{"formula": "Na3Li3Cr2F12", "sg": "Ia-3d", "xc": "r2SCAN+U", "effective mass of electrons [m0]": 22.00}
{"formula": "AlFeBr6", "sg": "Cm, monoclinic", "xc": "r2SCAN+U+rVV10", "effective mass of electrons [m0]": 13.00}
{"formula": "YEuGe2O7", "sg": "C2, monoclinic", "xc": "r2SCAN meta-GGA", "effective mass of electrons [m0]": 16.00}
{"formula": "C16H17NSi", "sg": "P21/m", "xc": "r2SCAN+rVV10", "effective mass of electrons [m0]": 1.80}
{"formula": "C14H10O5", "sg": "P-1, triclinic", "xc": "r2SCAN+rVV10", "effective mass of electrons [m0]": 4.20}
{"formula": "BaBeAsH", "sg": "P4/nmm", "xc": "r2SCAN meta-GGA", "effective mass of electrons [m0]": 0.43}
{"formula": "ordered K0.25Li0.75MnF3", "sg": "Im-3, cubic", "xc": "r2SCAN+U", "effective mass of electrons [m0]": 0.57}
{"formula": "triclinic strontium pyrovanadate", "xc": "r2SCAN meta-GGA", "effective mass of electrons [m0]": 11.00}
{"formula": "ZnSnSi4O10", "sg": "P4/ncc", "xc": "r2SCAN meta-GGA", "effective mass of electrons [m0]": 7.30}
{"formula": "Ca2MgO3", "sg": "P-3m1", "xc": "r2SCAN meta-GGA", "effective mass of electrons [m0]": 0.71}
{"formula": "TaRhNiO6", "sg": "P4_2nm, tetragonal", "xc": "r2SCAN+U", "effective mass of electrons [m0]": 3.90}
{"formula": "YMoO3", "sg": "Pnma", "xc": "r2SCAN+U", "effective mass of electrons [m0]": 1.20}